Calculated properties

r2SCAN meta-GGA predicts that HfInZr [P4/nmm, No. 129] has a ΔH_f of -0.20 eV per atom.